Calculated properties

Within r²SCAN, RbBiS2 (space group P63/mmc, #194) is found to have a mass density of 5.12 g/cm^3, an energy relative to competing phases of 29 meV atom⁻¹ and a cohesive energy of the solid of 3.12 eV atom⁻¹. Within r²SCAN, CsH4F5 (space group Fdd2, #43) is found to have a mass density of 2.82 g/cm^3, an energy relative to competing phases of 13 meV atom⁻¹ and a cohesive energy of the solid of 3.43 eV atom⁻¹. Within r2SCAN+U, FeF2 (space group C2/m, #12) is found to have a mass density of 4.27 g/cm^3 and an energy relative to competing phases of 48 meV atom⁻¹. As measured, FeF2 (rutile, P42/mnm) has a density of 4.28 g/cm³. FeCrO4 (space group I41md, #109) was studied in r2SCAN+U, where its mass density equals 4.92 g/cm^3 and its N(EF) equals 0.21 per eV per atom.